Calculated properties

* MoRh2Al in P4/mmm, (110) surface, 9.9 Å film: HSE06 calculated band gap 0.0 eV
* La6Al7 in R-3m, (10-11) facet, thickness t = 14.9 Å: HSE06 calculated band gap 0.0 eV
* ScNi2B2C in I4/mmm, (100) facet, thickness t = 10.0 Å: HSE06 calculated band gap 0.0 eV; vs experiment: bulk ScNi2B2C (I4/mmm): band gap = 0 eV (a metal, no gap)
* ZrVS4 in Pc: PBEsol+DMFT calculated band gap 0.0 eV
* HgAsP in R3m, (11-20) facet, thickness t = 5.1 Å: GW (G0W0 from PBE) calculated band gap 1.5 eV
* ZrRuSb in F-43m, (110) surface, 11.1 Å film: TM calculated band gap 0.0 eV
* In3Te2 in R-3m, (11-20) facet, thickness t = 8.6 Å: vdW-DF3-opt1 calculated band gap 0.0 eV
* V2Pd in P4/nmm, (100) facet, thickness t = 5.9 Å: r2SCAN+D3(BJ) (remark: doubtful) calculated band gap 0.0 eV